Compound; Space group; Case; Method; Remark; Formation enthalpy [eV]
Ga5Al2P7; Cm; neutral P-on-Al antisite (site 1 of 2), 42-atom cell, from the pure elements; r²SCAN+D4; -; 3.59
rubidium lithium chloride RbLiCl₂; #129; neutral interstitial lithium (Liᵢ), relative to the pure elements, supercell of 32 atoms; r2SCAN meta-GGA; -; 1.99
Ca₂Au₄InAl₃ intermetallic; #115; neutral vacancy on the aluminum sublattice (V_Al) (5-fold site), relative to the pure elements, supercell of 30 atoms; HSE06 hybrid DFT; doubtful: it includes the strain energy of another functional's geometry; 1.26
TiNbW₂Al₁₂ intermetallic; #47; neutral vacancy on the tungsten sublattice (V_W), relative to the pure elements, supercell of 32 atoms; r2SCAN meta-GGA; -; 0.86
IrBiO₄; P1̄, No. 2; neutral antisite Ir on the Bi sublattice, pure-element reservoirs, 36-atom supercell; PET-OMat-S (machine-learned potential); -; 2.93
Ca₆ZnGa intermetallic; #139; neutral vacancy on the zinc sublattice (V_Zn), relative to the pure elements, supercell of 32 atoms; SOGGA; doubtful: it includes the strain energy of another functional's geometry; 0.72
Sn₃Ge₂Si₃; #25; neutral germanium on the tin site (Ge_Sn) (site 2 of 3), relative to the pure elements, supercell of 32 atoms; DFT (PBEsol); -; -0.15
YSc3Al2N6; C2/m; neutral N vacancy (next to 3 Al, 2 Sc and 1 Y), 36-atom cell, from the pure elements; r2SCAN meta-GGA; -; 3.76
hafnium tantalum carbide HfTa₅C₆; #123; neutral vacancy on the carbon sublattice (V_C) (site 4 of 4), relative to the pure elements, supercell of 48 atoms; BEEF-vdW; doubtful: it includes the strain energy of another functional's geometry; 0.57
scandium nitride Sc₆N₅; #12; neutral vacancy on the nitrogen sublattice (V_N) (site 1 of 3), supercell size: 33 atoms, chemical potential limit: Sc-rich; DFT (PBEsol); -; 0.22
AgCu3V4O12; Im-3; neutral Ag-on-V antisite, 40-atom cell, from the pure elements; r2SCAN meta-GGA; -; 8.16
magnesium zinc oxide MgZn₅O₆; #115; neutral hydrogen at an interstitial site (Hᵢ), relative to the pure elements, supercell of 48 atoms; DFT (PBEsol); -; 1.03
PtSn₂S₂Se₄; #156; neutral sulfur on the selenium site (S_Se) (site 3 of 4), relative to the pure elements, supercell of 63 atoms; HSE06 hybrid DFT; doubtful: it includes the strain energy of another functional's geometry; 0.11
lithium barium phosphide LiBaP; #194; neutral vacancy on the phosphorus sublattice (V_P), relative to the pure elements, supercell of 24 atoms; PBEsol+D3(BJ); doubtful: it includes the strain energy of another functional's geometry; 3.73
Al₂Te₂ClBr; #8; neutral vacancy on the chlorine sublattice (V_Cl), relative to the pure elements, supercell of 36 atoms; GAM; doubtful: it includes the strain energy of another functional's geometry; 3.12
Pb₄SSeTe₂; #6; neutral vacancy on the lead sublattice (V_Pb) (next to 1 S), relative to the pure elements, supercell of 32 atoms; MACE-MPA-0 (machine-learned potential); -; 1.41
RhCu₂Al₄ intermetallic; #65; neutral vacancy on the aluminum sublattice (V_Al) (12-fold site), relative to the pure elements, supercell of 42 atoms; DFT (PBEsol); doubtful; 1.98
indium aluminum arsenide In₅AlAs₆; #157; neutral vacancy on the arsenic sublattice (V_As) (site 3 of 3), relative to the pure elements, supercell of 36 atoms; PET-OMat-S (machine-learned potential); -; 2.24
yttrium zirconium phosphide YZrP₂; #166; neutral interstitial zirconium (Zrᵢ), relative to the pure elements, supercell of 28 atoms; HSE06 hybrid DFT; doubtful: it includes the strain energy of another functional's geometry; 5.03
Y3Pd2In3; P31m; neutral Y-on-In antisite, 24-atom cell, from the pure elements; r2SCAN meta-GGA; -; 0.85
YPd6Sb4; P-6m2; neutral Xe interstitial, 33-atom cell, from the pure elements; PET-MAD-S 1.6 (machine-learned potential); -; 5.78
Mg2STe; I-42d; neutral Mg vacancy, 32-atom cell, from the pure elements; DFT (PBEsol); -; 3.93
Cr2RhN; P-6m2; neutral Cr-on-Rh antisite, 36-atom cell, from the pure elements; HSE06 hybrid DFT; doubtful: it includes the strain energy of another functional's geometry; 1.84
SnCd₂SiO₆; #146; neutral vacancy on the oxygen sublattice (V_O) (next to 1 Si), relative to the pure elements, supercell of 40 atoms; r²SCAN+D3(BJ); -; 4.35